LAK on r2SCAN geometries run on reduced-density amorphous InGaZnO4 (ρ = 4.75 g cm⁻³), O atom (bonded to 1 Ga and 2 Zn; 3.85 Å from the defect) at an O vacancy (charge +2; the missing O was bonded to 2 In and 1 Ga; nearest metals Ga at 1.7 Å, In at 2.5 Å, In at 2.7 Å, Zn at 3.1 Å and In at 3.4 Å) (remark: such values missed their lab check; a learned potential made the glass) finished: ¹⁷O quadrupolar coupling constant C_Q = 4.01 MHz
PBEsol ΔSCF on r2SCAN+rVV10 geometries run on low-cristobalite SiO2 (101) facet terminated by single silanols at 4.9/nm², C atom (in a molecule with no bond to the surface; bonded to O and 2 C; one of 2 alike) of intact adsorbed hexafluoroacetylacetone (enol), coverage 0.61 per nm² (remark: its lab check passed, but had no case like this; less sure, as electrons probably drifted into a level that the hole pulls down) finished: EB(C 1s) (adsorbate-free surface E_vac = 0, calibrated to one experimental line) = 294.11 eV
B2GP-PLYP-D3(BJ)//ωB97X-D3(BJ) run on the gas-phase dissociation nOctSH → CH3CH2CH2CH2CH2CH2CH2 + CH2SH, parent molecule: 1-octanethiol (remark: not checked against measurements) finished: bond dissociation energy at 0 K = 3.44 eV
DFT-r2SCAN run on cubic Mo (Im-3m), (110) cleavage with H occupying interstitial sites on the fracture plane, 3.56 H per nm² or 1 per 4 primitive cells of the plane, neutral cell, cut between atomic planes 2.23 Å apart, with H on the relaxed surface after cleaving finished: H Bader charge = -0.50 e, nearest H–Mo separation = 1.947 Å, height of hydrogen relative to the outermost substrate atom = 1.05 Å
rev-vdW-DF2 run on step from cyclo[C(CCH3)CHCH(O)CHCH]* and O* (initial state) to cyclo[C(CCH2)CHCH(O)CHCH]* and OH* (final state) on the Ru(10-11) facet (remark: this method missed its lab check) finished: activation barrier from reactants adsorbed at infinite separation = 1.34 eV
transition-state theory on optB88-vdW//r2SCAN+rVV10 run on a-HfO2 with an OH site density of 6.7 sites/nm², reaction [C5H7O2]* + HfCp2Me2 → Me* + [C5H7O2]Hf(C5H5)2Me* (HfCp2Me2 = bis(cyclopentadienyl)dimethylhafnium) at a full inhibitor layer of acetylacetone (enol) (bound by Hacac + OH* → C5H7O2* + H2O; 3.3 per nm²), 1.19 nm² cell, gas at 10 Pa (remark: not checked against measurements; a higher saddle may lie on the way; an unconfirmed saddle; one patch of a glass that a learned potential made; with estimated vibrations) finished: Ea(from adsorbed state, 250 °C) in the Arrhenius rate law = 1.74 eV, log10 of the rate constant from the adsorbed state in s⁻¹ at 250 °C = -5.5, log10 of the site-normalised forward rate (s⁻¹) at 250 °C, reverse step neglected = -12.1
rev-vdW-DF2//r2SCAN+rVV10 run on otherwise H-covered Si(110), reaction Si2H6(g) → SiH3* + SiH3* (dissociative adsorption) at two top atoms that surface each other across a trough (bare Si and bare Si), 1.25 nm² cell (remark: r2SCAN+rVV10 missed its lab check on barriers; a barrierless path may exist) finished: activation energy with respect to the adsorbed reactant = 0.34 eV, transition-state energy relative to the separated reactants = 0.05 eV, activation energy of the reverse reaction = 2.42 eV, overall activation energy, largest rise from any state to a later one = 0.34 eV
DFT (LDA) run on Pca2₁ Hf0.75Zr0.25O2 with an uncompensated oxygen-vacancy concentration of 6.25% of the O sublattice, stress-free, one quasi-random Hf24Zr8O60 cell (remark: not checked against measurements) finished: K_VRH = 215 GPa, Hill shear modulus, GH = 108 GPa